a-SiO2 terminated by OSi(CH3)3 (2.1 nm⁻²) and OH (2.1 nm⁻²), surface C atom (bonded to 3 H, and to C of the adsorbate; 0.2 Å below the adsorbate-free surface's top heavy atom) beside reacted 2,2,6,6-tetramethyl-3,5-heptanedione (enol) (turned into C12H23O2 (with CH3 from the slab, on Si)), at a coverage of 0.69/nm²
functional: r2SCAN ΔSCF on r2SCAN+rVV10 geometries
remark: its lab check passed, but had no case like this; one small patch, and a learned potential made the glass; the surface is metastable, as it has a lower form; other products may be lower
C 1s core ionization energy (relative to the vacuum level of the surface with no adsorbate, calibrated using one experimental peak): 289.00 eV

amorphous InGaZnO4 of low density (4.75 g/cm³), Zn atom (bonded to 4 O; 3.68 Å from the defect) at an O vacancy (charge +2; the missing O was bonded to 2 Ga and 2 Zn; nearest metals Ga at 1.7 Å, Zn at 2.1 Å, Ga at 2.5 Å, Zn at 2.7 Å and Ga at 3.1 Å)
functional: r²SCAN
remark: such values missed their lab check; a learned potential made the glass; includes a lasting rearrangement of the glass; the sign means little, as η is near 1
C_Q(⁶⁷Zn): 15.6 MHz
EFG asymmetry parameter η: 0.92

a parallel bilayer of CdI2-type ZnBr2 on HfSe2 with its upper layer shifted 7/12 of the cell's long diagonal from AbC CaB stacking, sites lettered from the bottom, anions in capitals, strained to a common lattice, AbC AbC is at 1/3
functional: r2SCAN+rVV10
remark: not checked against measurements
stacking energy relative to AbC AbC: 13.57 meV per unit cell
distance from the top atomic plane of the lower layer to the bottom atomic plane of the upper layer: 3.330 Å
electrostatic potential difference (vacuum above minus vacuum below): 58.9 mV

*HCOOH → *CHOH + *O on Rh(111) predosed with fluorine to 9.9 atoms nm⁻², surface cell area 1.01 nm²
functional: rev-vdW-DF2
remark: this method missed its lab check on clean surfaces' barriers; the barrier may be too high, as the path starts above the reactants' lowest state; only an estimate, as no saddle converged; the clean surface's value is doubtful
ΔEa,app (covered − clean), with gas-phase reference states: 0.92 eV

HZO [No. 7], complex formed by Ta substituting for Hf and Al substituting for Zr, polar orthorhombic phase, Hf and Zr in alternate (001) planes, charge +1, spin 1/2, about C1 symmetry, nucleus: Zr with 7 O at 2.04 to 2.30 Å, 3.67 Å from the atom with the most spin
functional: r2SCAN on HSE06 geometries
remark: a lower, rearranged state exists
net spin within the atom's Voronoi cell: -0.001 electrons

Si2Cl6 on Cp-covered NiSi(111) (mixed Ni/Si termination, initially 1.9 Cp ligands per nm²), surface cell area 1.54 nm²
functional: r2SCAN+rVV10//rev-vdW-DF2
remark: the same calculation in rev-vdW-DF2 missed its lab check on clean surfaces
surface binding energy of the adsorbate, Eb (negative if bound): -0.70 eV

aqueous Si-Cl bond breaking on post-halogen-etch Si (Si(SiH3)3-Cl cluster) with HF as the attacking species, cluster-continuum, 1 added explicit waters, etchant at 1 M, addition–elimination via an adduct
functional: ωB97M-V/C-PCM//B3LYP-D4
remark: this method missed its lab check; the change with temperature is unreliable
log10 of the per-bond transition state theory rate in s⁻¹ at 80 °C in 1 M etchant: 2.4

gas-phase dissociation BH(NMe2)⁺ → BH + NMe2⁺ (rearranged)
functional: ωB97M-V//ωB97X-D3(BJ)
remark: not checked against measurements
D(0 K): 4.08 eV

Ru(0001) with a (2×2) O adlayer at quarter-monolayer coverage in hcp hollows, band of the symmetric C-H stretch of CH3 bonded to Al (one mode per cell) at the reacting site after the step AlMe3 → AlMe2* + Me*, cell area 1.0 nm²
functional: r2SCAN+rVV10
remark: such values missed their lab check in r2SCAN+rVV10; the product may have lower forms
band position (harmonic approximation): 3001 cm-1
anharmonicity-corrected wavenumber (Morse model): 2873 cm-1
harmonic wavenumber ν̃ of the deuterated analogue (D instead of H): 2155 cm-1

the reaction RuH2(PF3)4* → RuH(PF3)4* + H* on Al-terminated RuAl(100) precovered with 14.9 Al per nm², 1.61 nm² cell
functional: optB88-vdW//rev-vdW-DF2
remark: the same calculation in rev-vdW-DF2 missed its lab check on clean surfaces' barriers; the layer is metastable
Ea from the adsorbed reactant: 0.28 eV
transition-state energy relative to the gas-phase reactant: -0.56 eV

O interstitial in amorphous In-Ga-Zn-O (In:Ga:Zn = 1:1:2), where the defect of charge 0 is a peroxide species, each O coordinated to Ga and Zn, the first at 1.93 and 2.04 Å, the second at 1.89 and 1.97 Å, respectively
functional: HISS
remark: a learned potential made the glass; not checked against measurements, and a related check on crystals missed; a single hole may be bound too weakly; one site in one model; includes a lasting rearrangement of the glass
effective electron correlation energy (U): -0.93 eV

single indium atom on the (111) face of platinum
functional: r2SCAN+rVV10
remark: this method missed its lab check on barriers; the program warned about an electronic state
minimum activation energy for surface diffusion by hopping: 0.107 eV

cubic Sc2O3 [Ia-3], Al on Sc's site, on the 8a site with 6 O neighbours at a mean 2.12 Å, with the pure elements as reservoirs
functional: HSE06
remark: a hybrid suits this metal reservoir poorly; not checked against measurements
formation energy at the VBM for charge state +2: 0.84 eV

reaction Al(Me-amd)I2* → Al(Me-amd)I* + I* on Al-terminated NiAl(100), Me-amd: N,N'-dimethylacetamidinate
functional: harmonic transition-state theory on rev-vdW-DF2
remark: this method missed its lab check on barriers; close to its periodic image, so may depend on the cell's size; no saddle was found on the path
common logarithm of the rate constant of the back reaction in s⁻¹ per site, at 300 °C and unit coverages: 9.4
log10 of the reaction probability per gas-surface collision at 300 °C: 0.0

tetragonal germanium oxide, Cr substituting for Ge, charge +1, spin 1/2, about D2h symmetry, nucleus: Cr with 6 O at 1.84 to 1.88 Å, part of the defect and with the most spin
functional: HSE06
remark: transition-metal guests' couplings missed their lab check; the orbital term is left out, and may be large
smallest-magnitude principal HFCC Aii(⁵³Cr): -0.24 MHz
intermediate-magnitude principal value of the ⁵³Cr hyperfine tensor: 9.95 MHz
⁵³Cr hyperfine tensor eigenvalue with the largest absolute value: 79.5 MHz
core-polarization correction to the Fermi-contact hyperfine coupling of chromium-53: 75.2 MHz

O(2×1)/Mo(110) with threefold-hollow adsorption at θ_O = 0.5, surface Mo atom (bonded to O and 10 Mo, and to O of the adsorbate; 1.1 Å below the adsorbate-free surface's top heavy atom) beside reacted dicobalt hexacarbonyl tert-butylacetylene (rearranged), at a coverage of 0.55/nm²
functional: r2SCAN on r2SCAN+rVV10 geometries
remark: other products may be lower
initial-state Bader charge of Mo (no core hole): 0.64 e
Bader charge of Mo with the core hole (hole charge included): 0.19 e